DFT results

formula, space group, case, theory, remark, ΔE_sub [eV]
La₃Ni₇Cu₂, #12, "Co(Ni) center (6-fold site), on 1 of 21 sublattice sites", HSE06 hybrid DFT, doubtful: it includes the strain energy of another functional's geometry, 1.2